{"formula": "bare Ru(0001)", "case": "(1,3-cyclohexadiene)(methylcyclopentadienyl)iridium adsorbed, 1.01 nm² cell", "xc": "transition-state theory on optB88-vdW//r2SCAN+rVV10", "remark": "not checked against measurements; crowded by its periodic images; the adsorbed molecule has a nearly broken bond", "Arrhenius parameter E_a of molecular desorption at 250 °C [eV]": 3.11, "log10 k_des (k_des in s⁻¹) for desorption of the intact molecule at 150 °C": -17.5, "log10 k_des (k_des in s⁻¹) for desorption of the intact molecule at 250 °C": -10.4, "log10 k_des (k_des in s⁻¹) for desorption of the intact molecule at 350 °C": -5.6, "log10 k_des (k_des in s⁻¹) for desorption of the intact molecule at 450 °C": -2.2}
{"formula": "amorphous HfO2 bearing 6.7 fluorine atoms per square nanometer", "case": "MoO2Cl2 adsorbed on a full inhibitor layer of butanethiol (bound by BuSH + F* → C4H9S* + HF; 4.2 per nm²), 1.19 nm² periodic slab model", "xc": "transition-state theory on r2SCAN+rVV10", "remark": "not checked against measurements; one patch of a glass that a learned potential made; the slab has a lower form; with estimated vibrations", "Arrhenius parameter E_a of molecular desorption at 400 °C [eV]": 0.90, "log10(A_des / s⁻¹) for molecular desorption at 400 °C": 18.0, "log10 k_des (k_des in s⁻¹) for desorption of the intact molecule at 250 °C": 9.3, "log10 k_des (k_des in s⁻¹) for desorption of the intact molecule at 400 °C": 11.3, "log10 k_des (k_des in s⁻¹) for desorption of the intact molecule at 550 °C": 12.5}
{"formula": "bare (100) face of TiN", "case": "Mo(CO)6 adsorbed, 1.16 nm² periodic slab model", "xc": "transition-state theory on r2SCAN+rVV10", "remark": "not checked against measurements", "Arrhenius parameter E_a of molecular desorption at 250 °C [eV]": 1.61, "log10(A_des / s⁻¹) for molecular desorption at 250 °C": 19.5, "log10 k_des (k_des in s⁻¹) for desorption of the intact molecule at 150 °C": 0.3, "log10 k_des (k_des in s⁻¹) for desorption of the intact molecule at 250 °C": 4.0, "log10 k_des (k_des in s⁻¹) for desorption of the intact molecule at 350 °C": 6.5, "log10 k_des (k_des in s⁻¹) for desorption of the intact molecule at 450 °C": 8.3}
{"formula": "bare W(110)", "case": "MoCl5 adsorbed on a full inhibitor layer of acetone (bound by acetone → C3H5O* + ½ H2; 4.7 per nm²), 1.48 nm² cell", "xc": "transition-state theory on optB88-vdW//r2SCAN+rVV10", "remark": "not checked against measurements; each molecule is taken to wait as the bound ion; the adsorbed precursor is ionized, so this holds only at about one per cell; with estimated vibrations", "Arrhenius parameter E_a of molecular desorption at 400 °C [eV]": 1.62, "log10 k_des (k_des in s⁻¹) for desorption of the intact molecule at 250 °C": 1.2, "log10 k_des (k_des in s⁻¹) for desorption of the intact molecule at 400 °C": 4.7, "log10 k_des (k_des in s⁻¹) for desorption of the intact molecule at 550 °C": 6.9}
{"formula": "clean (110) facet of Mo", "case": "MoO2Cl2 adsorbed on a full inhibitor layer of phenylphosphonic acid (bound by PhPO3H2 → PC6H6O3* + ½ H2; 2.0 per nm²), 1.54 nm² periodic slab model", "xc": "transition-state theory on optB88-vdW//r2SCAN+rVV10", "remark": "not checked against measurements; with estimated vibrations", "Arrhenius parameter E_a of molecular desorption at 400 °C [eV]": 2.19, "log10 k_des (k_des in s⁻¹) for desorption of the intact molecule at 250 °C": -3.0, "log10 k_des (k_des in s⁻¹) for desorption of the intact molecule at 400 °C": 1.7, "log10 k_des (k_des in s⁻¹) for desorption of the intact molecule at 550 °C": 4.7}
{"formula": "amorphous SiO2 with 4.1 OH per nm²", "case": "bis(hexafluoroacetylacetonato)copper adsorbed, 2.90 nm² cell", "xc": "transition-state theory on optB88-vdW//r2SCAN+rVV10", "remark": "not checked against measurements; one patch of a glass that a learned potential made; the slab has a lower form", "Arrhenius parameter E_a of molecular desorption at 250 °C [eV]": 1.49, "log10 k_des (k_des in s⁻¹) for desorption of the intact molecule at 150 °C": 0.9, "log10 k_des (k_des in s⁻¹) for desorption of the intact molecule at 250 °C": 4.3, "log10 k_des (k_des in s⁻¹) for desorption of the intact molecule at 350 °C": 6.6, "log10 k_des (k_des in s⁻¹) for desorption of the intact molecule at 450 °C": 8.2}
{"formula": "bare Cu(111)", "case": "bis(ethylcyclopentadienyl)ruthenium adsorbed on a full inhibitor layer of thiophene (bound by thiophene → C4H3S* + ½ H2; 4.7 per nm²), 1.48 nm² cell", "xc": "transition-state theory on optB88-vdW//r2SCAN+rVV10", "remark": "not checked against measurements; with estimated vibrations", "Arrhenius parameter E_a of molecular desorption at 250 °C [eV]": 0.80, "log10 k_des (k_des in s⁻¹) for desorption of the intact molecule at 150 °C": 8.7, "log10 k_des (k_des in s⁻¹) for desorption of the intact molecule at 250 °C": 10.5, "log10 k_des (k_des in s⁻¹) for desorption of the intact molecule at 350 °C": 11.7}